First-principles data

KBiW<sub>2</sub>O<sub>8</sub> (No. 82) by r²SCAN -> effective mass of electrons 0.98 m0
HfInSe<sub>2</sub> (No. 166) by OFR2 (remark: doubtful: it includes the strain energy of another functional's geometry) -> ΔH<sub>f</sub> -1.0 eV/atom